First-principles data

Calculations on Mg3 N4 W1 [I4/mmm] with DFT (r2SCAN) yield a G of 154 GPa and a Young's modulus (Y) of 367 GPa. With DFT (r2SCAN), we obtain for N5 Ta4(001) surface [I4/m] a surface energy σ of 1.53 J/m2. Calculations on chalcopyrite CuAlSe2 [I-42d] with AFQMC on cohesion (with the RPA's size correction) yield an AFQMC cohesive energy of 3.928 eV/atom and a fraction of the cohesive energy due to electron correlation of 41 %. Calculations on Ca4 Mn1 O5 [I4/m] with r2SCAN+U yield a Debye-averaged speed of sound of 5.10 km s⁻¹, a highest acoustic velocity v_max over all propagation directions of 7.91 km s⁻¹, a slowest speed of sound in any crystal direction of 4.47 km s⁻¹, a Zac (polycrystalline) of 29.1 MRayl and a κ_min (Cahill, 300 K) of 1.31 W m-1 K-1. Calculations on Hf1 O6 V2 [C2/m] with hybrid DFT (HSE06) yield a cell volume per atom of 13.6 A^3/atom. Calculations on the (130) surface of Sm4InSe2 [Cmcm] with r2SCAN+rVV10 yield a work function of 3.25 eV. Calculations on Ti4GaC3 MAX phase with DFT (r2SCAN) yield an E_f of -0.94 eV/atom. With DFT (r2SCAN), we obtain for Mn3 Pd7(310) surface [C2/m] a surface energy σ of 1.69 J/m2. With DFT (r2SCAN), we obtain for Ir1 Mg3 O6 [R3] a density of 5.74 g/cm³, a decomposition energy (negative if stable) of 24 meV per atom and a cohesion energy of 5.00 eV/atom. Calculations on Sb1 Sc1 Te1 [Pnma] with vdW-DF-cx yield a cell volume per atom of 24.7 A^3/atom. Calculations on FeBe [P4/mmm] with PBEsol+DMFT at 600 K with a fixed double counting yield a minimum of the magnetic-ion character at the VBM and at the CBM (DMFT, 0 if gapless or if the gap is set by a wide band) of 0.00 %. With DFT (r2SCAN), we obtain for Mg2AgCd8 [P4/mmm] a G of 12 GPa and a Young's modulus (Y) of 34 GPa.